Calculated properties

Calculations on cubic Ni2 Pd1 Sn1 (space group Fm3̄m, cubic) (at the lattice parameters of Ni₂CuSn) with rSCAN yield a computed electronic band gap of 0.00 eV. With GW (G0W0@PBE), we obtain for monoclinic ordered Hf₀.₂₅Ti₀.₇₅O₂ (space group Cm, monoclinic) a computed electronic band gap of 4.63 eV.